Ba3NiSb2O9 (P63/mmc): calculated and measured properties

Static dielectric constant: calculated: r2SCAN+U and HSE06 17.1 | experiment: 14 (ceramic, at 7.8 GHz)